Calculated properties

Formula, Symmetry, System, Functional, Remark, Result
alpha-Al2O3, R-3c, "interstitial Ru, charge -1, spin 1/2, about C1 symmetry, nucleus: Al with 4 O at 1.78 to 2.00 Å and 1 Ru at 2.28 Å, 2.28 Å from the atom with the most spin", DD-PBE0 on HSE06 geometries, this charge is never the stable one; the isotropic part lacks core polarization, isotropic hyperfine parameter a for ²⁷Al -22.1 MHz; axial part b of the aluminum-27 hyperfine interaction (A∥ = A_iso + 2b) 1.16 MHz
"GaMe3 adsorbed on bare diamond(100), with symmetric dimers (2×1)", -, 0.99 intact molecules per nm², r2SCAN+rVV10, "this method missed its lab check; partly dissociated, with a bond stretched by over 18%; at best metastable, as a reacted form is lower in r2SCAN+rVV10", "electronic adsorption energy ΔE_ads, exothermic negative -3.16 eV"